Compound  System  Method  ²⁷Al nuclear quadrupole coupling constant (NQCC) [MHz]  Voronoi atomic spin population ρ [electrons]
corundum (aluminum oxide)  iron substitutional on aluminum (FeAl), charge +2, spin 3/2, about C3 symmetry, nucleus: Al with 6 O at 1.82 to 2.03 Å, 2.84 Å from the atom with the most spin, mean of 3 alike  r²SCAN on HSE06 geometries  -2.75  0.003
AlN (aluminum nitride)  arsenic substitutional on nitrogen (AsN), charge +2, spin 1, about Cs symmetry, nucleus: Al with 3 N at 1.83 to 1.85 Å and 1 As at 2.37 Å, 2.37 Å from the atom with the most spin, mean of 2 alike  PBEsol on HSE06 geometries  15.7  0.070